{"formula": "ordered Hf₁.₂₅Zr₀.₇₅N₂O", "sg": "Imm2, #44", "xc": "MACE-MPA-0+D3(BJ) (machine-learned potential)", "S-wave velocity of the polycrystalline material [km/s]": 2.177, "Debye temperature from elastic wave velocities [K]": 282.4}
{"formula": "Co2FeSi", "sg": "Pm-3m", "xc": "r2SCAN", "cell volume per atom [A^3/atom]": 11.0}
{"formula": "SnHgSe2", "sg": "R3m", "case": "sheet, 1 layer", "xc": "rev-vdW-DF2", "conduction-band effective mass [m₀]": 0.13}
{"formula": "Cd₄GeSe₆", "sg": "Cc, #9", "case": "In_Cd (site 2 of 4), on 1 of 16 sublattice sites", "experimental value": "undoped Cd4GeSe6 (Cc): band gap = 1.77 eV (single crystal, direct, photocurrent quantum yield spectra)", "xc": "r2SCAN+D3(BJ)", "calculated largest energy gap near the Fermi level [eV]": 0.983, "calculated energy separation between the highest filled and lowest empty states [eV]": 0.000}
{"formula": "CrIr₃", "sg": "Pm3̄m, #221", "xc": "r2SCAN", "density of states N(E) averaged over approximately EF ± 0.4 eV [states/eV per atom]": 0.688, "DOS spin polarization near EF [%]": 36.15, "largest atomic spin magnetic moment [μ_B]": 2.389}
{"formula": "Ga₇P₃As₃Sb", "sg": "R3m, #160", "case": "In_Ga (site 5 of 7), on 1 of 21 sublattice sites", "xc": "HISS+SOC", "calculated largest energy gap near the Fermi level [eV]": 0.675, "calculated energy separation between the highest filled and lowest empty states [eV]": 0.675}
{"formula": "Ag₂HgSnS₂Se₂", "sg": "Fmm2, #42", "case": "Bi_Sn, on 1 of 4 sublattice sites", "xc": "HSE06", "calculated largest energy gap near the Fermi level [eV]": 0.400, "calculated energy separation between the highest filled and lowest empty states [eV]": 0.000}
{"formula": "GaAlBN₃", "sg": "P2₁, #4", "case": "Ge_B, on 1 of 6 sublattice sites", "xc": "MS0", "calculated largest energy gap near the Fermi level [eV]": 2.900, "calculated energy separation between the highest filled and lowest empty states [eV]": 0.177}
{"formula": "TiW2", "sg": "I4/mmm", "case": "(001) surface, 19.0 Å film", "xc": "HSE06", "work function Φ [eV]": 3.99}
{"formula": "CuPd₅Au₆In₄", "sg": "Fmmm, #69", "xc": "BLYP", "remark": "doubtful: it includes the strain energy of another functional's geometry", "E_f [eV atom⁻¹]": -0.15}
{"formula": "KCNS(010) surface", "sg": "Pbcm, #57", "case": "9.9 Å thick film", "xc": "PBEsol", "surface energy per unit area [J m⁻²]": 0.18}
{"formula": "SrPd₂Bi(010) surface", "sg": "Pna2₁, #33", "case": "9.7 Å thick film", "xc": "MS1", "work function Φ [eV]": 3.49}